crystal & symmetry & method & result \\
\hline
Ir₃Se₈ & R3̄, #148 & DFT (r2SCAN) & average volume of iridium atoms by Bader partitioning 17.5 Å^3; average volume of selenium atoms by Bader partitioning 20.7 Å^3 \\
Sb₃AsS₆ & Cmc2₁, #36 & r²SCAN with spin–orbit coupling & spin-orbit-induced spin splitting in the valence band 0.00 meV; spin splitting of the conduction band 56 meV; spin-splitting strength α in the conduction band 0.25 eV Å \\
Fe₂Ni₅Pt₄ & C2/m, #12 & DFT (r2SCAN) & average Fe Bader charge 0.73 e; average Ni Bader charge 0.15 e; average Pt Bader charge -0.56 e \\
C10H15AuClOP & P-1 & r²SCAN+rVV10 & H–O nearest-neighbor distance 0.99 Å; H–C nearest-neighbor distance 1.08 Å; closest C–C contact distance 1.39 Å; P–O nearest-neighbor distance 1.60 Å; H–Cl nearest-neighbor distance 2.01 Å; Au–P nearest-neighbor distance 2.22 Å \\
ZrMoO₅ & C2/c, #15 & r²SCAN shifted to the HSE06 gap & real part of the refractive index for E ∥ b at 589 nm 1.97; n(589 nm) for E ⊥ bc 2.01; index of refraction along c at a wavelength of 589 nm 2.13 \\
CmRuCu & Imma, #74 & DFT (r2SCAN) & electronic density of states at the Fermi level N(E_F) 0.67 per eV per atom \\
V2Pd13 & P-1 & DFT (r2SCAN) & vanadium 3d density of states at the Fermi energy per eV per vanadium atom 1.52; palladium 4d density of states at the Fermi energy per eV per palladium atom 0.67 \\
LaMg₄Pd₂ & P4₂/mnm, #136 & DFT (r2SCAN) & worst-axis ρ_0λ 20.6 ×10⁻¹⁶ Ω m² \\
LaGa₂Al & C2/m, #12 & DFT (r2SCAN) & compression modulus 76 GPa \\
RbNaSeO₃ & P3̄m1, #164 & DFT (r2SCAN) & V/N 16.7 Å^3/atom \\
Ti₆CuAl₅ & Cmmm, #65 & DFT (r2SCAN) & largest sphere-integrated spin magnetisation 0.81 μ_B; ΔE (lowest non-altermagnetic order minus lowest altermagnetic order) -13 meV per magnetic atom \\
La₂WO₆ & P2₁2₁2₁, #19 & DFT (r2SCAN) & a-axis hole effective mass 8.6 m_e; effective hole mass parallel to b 14 m_e; hole effective mass along [001] 18 m_e \\
Li₄Mo₅O₁₇ & P1̄, #2 & DFT (r2SCAN) & number of 4d electrons per molybdenum atom in filled states 3.4; centre of gravity of the occupied Mo 4d states with respect to the top of the valence band -3.74 eV; number of 2p electrons per oxygen atom in filled states 4.8; centre of gravity of the occupied O 2p states with respect to the top of the valence band -2.04 eV \\
Sr₂NpVO₆ & P2₁/c, #14 & DFT (r2SCAN) & magnitude of the spin contribution to the neptunium magnetic moment in the presence of SOC 1.82 μ_B; magnitude of the spin contribution to the vanadium magnetic moment in the presence of SOC 1.38 μ_B; total spin magnetic moment with spin-orbit coupling 3.88 μB per formula unit \\
Cs2InCrF6 & Fm-3m & hybrid DFT (HSE06) & calculated minimum direct energy gap 4.50 eV \\
Cs₂RbMg₂Br₇ & I4/mmm, #139 & r²SCAN+rVV10 & average volume of cesium atoms by Bader partitioning 38.5 Å^3; average volume of rubidium atoms by Bader partitioning 28.6 Å^3; average volume of magnesium atoms by Bader partitioning 5.9 Å^3; average volume of bromine atoms by Bader partitioning 38.8 Å^3 \\